First-principles data

Calculations on C3 Si2 Ti1 (Pmm2) (on the lattice of ZrSi2C3) with DFT-HSE06 yield a calculated band gap of 2.07 eV.
Calculations on Br6 Sn1 Zn1 (R-3) with DFT (LDA) yield a lowest optical phonon at the zone centre (negative if imaginary) of 45.38 cm⁻¹.
With HSEsol, we obtain for Ca1 Hf2 Pt2 (I4/mmm) (remark: without LO-TO splitting) a highest zone-center phonon frequency of 192 cm-1.
With DFT-PBEsol, we obtain for Ag1 Al2 Au1 O4 (P-6m2) (+3% uniaxial strain along [0001]) an energy relative to the unstrained cell of 13.11 meV/atom and a uniaxial stress, positive in tension of 12.64 GPa.
With DFT-PBEsol, we obtain for Hf3RuIn2 (P4/mmm) an elastic constant C33 of 171.3 GPa, an elastic constant C44 of 34.89 GPa, a Drude plasma energy (mean over directions) of 3.575 eV, a Drude plasma energy (in the basal plane) of 3.803 eV, a Drude plasma energy (along c) of 3.066 eV and a resistivity times mean free path, ρλ (mean over directions) of 14.93 10⁻¹⁶ Ω m².
Calculations on ordered Sn0.5Si0.5O2 (I-4) (at 5 GPa) with r2SCAN+D3(BJ) yield a calculated band gap of 3.58 eV.
With DFT-r2SCAN, we obtain for Lu (P6_3/mmc) (+1% biaxial strain in the (11-20) plane) a phonon-limited resistivity at 300 K of 53.7 μΩ cm. Experiment gives unstrained Lu (hcp, P63/mmc) a resistivity of 58.2 μΩ cm (298 K).
With DFT-PBEsol, we obtain for Bi1 Na2 O6 Ta1 (R3) (at 2 GPa) a lowest optical phonon at the zone centre (negative if imaginary) of 42.79 cm⁻¹, a mean electronic relative permittivity of 5.805, a long-wavelength refractive index (mean over directions) of 2.409 and a birefringence (extraordinary less ordinary index) of 0.040.
Calculations on Al7 Au1 La2 (P4mm) with vdW-DF-C09 yield a formation energy of -0.51 eV/atom.
With DFT-PBEsol, we obtain for As1 Br3 Cd1 Cl3 Rb1 (P1) (remark: without LO-TO splitting) a highest zone-center phonon frequency of 238 cm-1.
Calculations on TiIr (Pm-3m) with DFT-r2SCAN yield a density of states within about 0.2 eV of the Fermi level of 1.655 states/eV per atom and an energy relative to the Cmmm structure of 125.6 meV/atom.
Calculations on Ba1 Sc2 Te4 (Cccm) with DFT-HSE06 yield a volume of 39.4 Å³/atom.
With optB88-vdW, we obtain for Ag1 Ge1 Sb1 (F-43m) a density of states within about 0.2 eV of the Fermi level of 0.286 states/eV per atom and a mean Fermi velocity of 5.844 10⁵ m/s.
Calculations on Cs1 Cu1 Mg1 Se2 (Cmme) with DFT (LDA) (remark: doubtful: it includes the strain energy of another functional's geometry) yield a formation energy of -0.88 eV/atom.
With r2SCAN+SOC, we obtain for Y2IrSi (Amm2) a density of states within about 0.2 eV of the Fermi level of 0.619 states/eV per atom and a mean Fermi velocity of 3.156 10⁵ m/s.
With PET-OMAD-S (machine-learned potential), we obtain for Nb1 Ta4 W1 (C2/m) (-0.8% biaxial strain in the (010) plane) (remark: without LO-TO splitting) a highest zone-center phonon frequency of 200 cm-1.
Calculations on Cs2VI3F (Immm) with PET-OMat-S (machine-learned potential) (remark: without LO-TO splitting) yield a highest zone-center phonon frequency of 266 cm-1.
With DFT-PBEsol, we obtain for Li2 Na2 O4 Pt1 (C2/m) a lowest optical phonon at the zone centre (negative if imaginary) of 155.9 cm⁻¹, a mean electronic relative permittivity of 4.302 and a long-wavelength refractive index (mean over directions) of 2.074.
With DFT-r2SCAN, we obtain for MgZr2Rh (P4mm) (at 3 GPa) a lowest optical phonon at the zone centre (negative if imaginary) of 131.1 cm⁻¹.
Calculations on Fe1 In1 Mn2 (P4/mmm) with DFT-PBEsol yield a longitudinal speed of sound in a polycrystal of 4.758 km/s, a transverse speed of sound in a polycrystal of 2.675 km/s and an elastic Debye temperature of 371.6 K.
With r2SCAN-L, we obtain for ordered HgS0.4Se0.2Te0.4 (C2/m) (remark: doubtful: it includes the strain energy of another functional's geometry) a formation energy of -0.03 eV/atom.
With HISS, we obtain for Bi1 Sb1 Zr2 (R3m) a calculated band gap of 0.00 eV.
Calculations on Hf2 Nb2 Zn1 (I4/mmm) with PET-OMat-S (machine-learned potential) yield a formation energy of -0.11 eV/atom.
With MACE-MPA-0 (machine-learned potential), we obtain for Bi1 Br6 Hg1 Rb1 (P312) a volume of 42.2 Å³/atom.